DFT results

- CH3CH(a) → CH2CH(a) + H(a) on the Ru(0001) facet: RPBE//rev-vdW-DF2 (remark: not checked against measurements) ΔE_r (each adsorbed species calculated separately) -0.11 eV
- dissociation of Mo(acac)2* into Mo(acac)* and acac* on the Mo(321) surface, acac: acetylacetonate: rev-vdW-DF2 (remark: this method puts whole depositions too far uphill) ΔE_r (each adsorbed species calculated separately) -0.75 eV